DFT results

| crystal | theory | Stokes shift of Ce³⁺ [eV] |
|---|---|---|
| palmierite-type Sr₃P₂O₈ | PBEsol ΔSCF | 0.43 |